When the (110) face of Pt2Mo-type Ni2Mo is calculated with DFT (r2SCAN), the F adsorption energy (r2SCAN) is -1.17 eV.